- ThSi2-type yttrium disilicide (I41/amd, no. 141), Y-site Lu (LuY), 1/10 substitution: PBEsol density of states within about 0.4 eV of the Fermi level 0.410 states/eV per atom
- NiGeP3 (Cc), (010) surface, 15.8 Å film: HSE06 work function 4.6 eV
- Al4 Au1 Pd1 Y2 (010) (Amm2, no. 38), t_film = 8.7 Å: WC work function 3.7 eV
- N2 Nb1 Y1 (100) (Pnma, no. 62), t_film = 14.0 Å: vdW-DF3-opt2 (remark: doubtful: it includes the strain energy of another functional's geometry) surface energy 2.9 J/m²